Computed values

transition-state theory on RPBE//r²SCAN+rVV10 predicts that the reaction O-SiH2I* + NH2 → O-SiHI* + NH3 (hydrogen abstraction by a radical; following O-H* + SiH2I2 → O-SiH2I* + HI; the grafted Si is bonded to one O of the surface) on (101) face of α-cristobalite (SiO2) bearing 4.9 single silanols (≡Si–OH) per square nanometre (1.63 nm² supercell) (remark: not checked against measurements; depends by tenths of an eV on whether the radical is hydrogen-bonded; depends on whether the radical takes a hydrogen bond) has a log10 of the gas-surface reaction rate per available site (s⁻¹) at a reactant partial pressure of 1 Torr and 200 °C of 4.8, a log10 of the gas-surface reaction rate per available site (s⁻¹) at a reactant partial pressure of 1 Torr and 300 °C of 4.4 and a log10 of the gas-surface reaction rate per available site (s⁻¹) at a reactant partial pressure of 1 Torr and 400 °C of 4.1. transition-state theory on HSE06-D3(BJ)//r²SCAN+rVV10 predicts that the etch step F2(g) → F (on a further Si and a further Si) + F (on the site's neighbour Si), with the surface's Si-Si parted (the first reaction of F2 near the C-Si back bond of (*Si)2(*SiF)CF; C in place of the reacting Si atom) on Si(100)-(2×1):F with one F per dimer atom (1.18 nm² surface cell) (remark: r2SCAN+rVV10 missed its lab check on barriers; another bond may react more easily) has a log10 of the forward rate per vacant site (s⁻¹) from the gas at a reactant partial pressure of 1 Torr and 25 °C of 0.0, a log10 of the forward rate per vacant site (s⁻¹) from the gas at a reactant partial pressure of 1 Torr and 250 °C of 1.4 and a log10 of the forward rate per vacant site (s⁻¹) from the gas at a reactant partial pressure of 1 Torr and 600 °C of 2.3.